OsIr3Al4 (R-3m, no. 166) by derived from the Boltzmann equation for a metal (on r2SCAN's electron-phonon coupling, with PBEsol's spin-orbit correction) -> electronic contribution to the thermal conductivity at 300 K 312 W m⁻¹ K⁻¹